Computed values

## TaC in P3m1
vdW-DF-cx results
remark: doubtful: it includes the strain energy of another functional's geometry
E_f: 0.48 eV per atom
experiment: TaC (NaCl type, Fm-3m): formation enthalpy = -34.2 kcal/mol (298 K)

## BAlP2 in R3m
PW91 results
remark: doubtful: it includes the strain energy of another functional's geometry
E_f: -0.25 eV per atom

## Hg5S3SeTe in Imm2
DFT (LDA) results
E_f: -0.22 eV per atom

## Mg3HgO4 in Cm
MACE-MPA-0 (machine-learned potential) results
E_f: -2.12 eV per atom

## Fe2PtPdNi4 in Pmmm
DFT-PBEsol results
E_f: -0.10 eV per atom

## TaWRe in Amm2
MS2 results
remark: doubtful: it includes the strain energy of another functional's geometry
E_f: -0.13 eV per atom

## Fe4GeSi3 in R3
DFT (LDA) results
E_f: -0.57 eV per atom

## GaAl2P3 in Imm2
DFT-PBE results
remark: doubtful: it includes the strain energy of another functional's geometry
E_f: -0.55 eV per atom

## Tl6NI3 in Fm-3m
DFT-PBEsol results
E_f: 0.05 eV per atom

## Nb3CN2 in C2/m
PET-OMAD-S (machine-learned potential) results
E_f: -1.02 eV per atom

## Bi2Te3, two-dimensional crystal
PET-OMat-S (machine-learned potential) results
E_f: -0.23 eV per atom

## ScGaN2 in P3m1
MS2 results
E_f: -1.03 eV per atom

## ZrTiGe4O12 in C2
TPSS results
remark: doubtful: it includes the strain energy of another functional's geometry
E_f: -2.12 eV per atom

## GeSb2SeTe3 in R3m
r²SCAN+rVV10 results
remark: doubtful: it includes the strain energy of another functional's geometry
E_f: 0.02 eV per atom

## PtAgCu4 in Cm
DFT (LDA) results
remark: doubtful: it includes the strain energy of another functional's geometry
E_f: 0.04 eV per atom

## Sr3CuFe2O6 in P4/mmm
r²SCAN+rVV10 results
E_f: -2.18 eV per atom